Simulation summary

| Formula | Case | Theory | Electron effective mass [mₑ] |
|---|---|---|---|
| chalcopyrite copper gallium telluride | +1.5% uniaxial strain along [100] | GLLB-SC | 0.07 |